{"formula": "adsorbed CH₃ on a CoSi(100) surface terminated by cobalt and silicon and already carrying 2.6 acetylacetonate ligands per square nanometer", "case": "1.56 nm² cell, acac: acetylacetonate", "xc": "r2SCAN+rVV10//rev-vdW-DF2", "remark": "the same calculation in rev-vdW-DF2 missed its lab check on clean surfaces; the slab's lower magnetic state isn't used; the clean surface's cell may differ in width", "ΔΔE_ads vs. clean surface (positive = weaker binding) [eV]": 0.83}
{"formula": "N₂O* on Rh(111) bearing 2.5 pre-adsorbed N,N′-dimethylacetamidinate (Me-amd) ligands per nm²", "case": "1.57 nm² cell, Me-amd: N,N'-dimethylacetamidinate", "xc": "optB88-vdW//rev-vdW-DF2", "remark": "the same calculation in rev-vdW-DF2 missed its lab check on clean surfaces; the clean surface's cell may differ in width", "ΔΔE_ads vs. clean surface (positive = weaker binding) [eV]": -0.42}